Calculated properties

C7H5Br2NO2 [No. 2], -3% [001] uniaxial strain, lateral dimensions fixed; r2SCAN+rVV10 (remark: doubtful); CBM effective mass 4.80 m_0
SrY2F8 [No. 123]; HSE06 hybrid DFT; CBM effective mass 0.66 m_0
KSrAs [No. 129], at the lattice parameters of KSrSb; r2SCAN meta-GGA; CBM effective mass 0.22 m_0
Ca2CrNbO6 [No. 12]; DFT (PBEsol); CBM effective mass 0.69 m_0
In2SnI4 [No. 12]; DFT (PBEsol) (remark: doubtful); CBM effective mass 0.39 m_0
In2GaSe2S [No. 156], at a pressure of 0.5 GPa; HSE06+D3; CBM effective mass 0.15 m_0
In3GaTa4O16 [No. 5]; MN15-L; CBM effective mass 1.01 m_0
Tl3SeO4F [I4/mcm]; DFT (PBEsol) (remark: doubtful: two programs disagree under PBEsol); CBM effective mass 0.52 m_0
CB4Cl6O [R3m]; DFT-LDA (remark: doubtful: the result may have an error that comes from the set-up or the analysis); CBM effective mass 1.90 m_0
Sc2In2P3F3 [No. 5], uniaxially strained by +3% along [010]; r2SCAN meta-GGA; CBM effective mass 0.30 m_0
Cd3STe2 [Imm2], -2% biaxial strain in the (001) plane; WC; CBM effective mass 0.07 m_0
In2ZrBr6 [R-3]; DFT-LDA (remark: doubtful: the result may have an error that comes from the set-up or the analysis); CBM effective mass 1.64 m_0
LiZrRhGe [No. 216]; vdW-DF-C09 (remark: doubtful); CBM effective mass 4.91 m_0
Ta2NbSbO10 [No. 6], (010) biaxial strain, ε = +3%; DFT (PBEsol) (remark: doubtful); CBM effective mass 1.32 m_0
Pb3HgS3Se [No. 160]; DFT (PBEsol) (remark: doubtful: the k-points may have missed a band edge, or a crossing of bands); CBM effective mass 0.22 m_0
Li3NbSeTe3 [No. 160]; MGGAC; CBM effective mass 1.46 m_0
Rb2PbSe2 [No. 72]; DFT (PBEsol); CBM effective mass 1.30 m_0
Na3Mn2BiO6 [C2], +2.25% biaxial strain in the (001) plane; WC; CBM effective mass 1.49 m_0
InSnCrF6 [No. 143]; DFT-LDA; CBM effective mass 1.22 m_0
GaAl5P5As [No. 156], (0001) biaxial strain, ε = -1.2%; MS2; CBM effective mass 0.33 m_0
SrAg2SiTe4 [I222]; HSE06 hybrid DFT; CBM effective mass 0.33 m_0
CaZnCdWO6 [No. 146]; DFT-LDA; CBM effective mass 1.57 m_0
LaCu2BiO2Se2 [P4mm]; HSE06 hybrid DFT; CBM effective mass 0.22 m_0
C10H6S2 [No. 2]; HSE06+D3; CBM effective mass 1.54 m_0